DFT results

r2SCAN run on Ca3FeO in Pm-3m, No. 221 finished: lattice parameter a = 4.810 Å, theoretical density = 2.866 g/cm³, mean nearest-neighbour (NN) spacing = 2.604 Å, average distance from Fe to its 12 nearest neighbors = 3.401 Å
r2SCAN run on Sc3AsS2 in P-3m1, Si substituting for As, 1 in 4 finished: lattice parameter a = 3.753 Å, lattice constant c = 9.178 Å, average bond length at the dopant site (6 nearest neighbors) = 2.641 Å, ΔV/V (per-atom volumes) = 0.193 %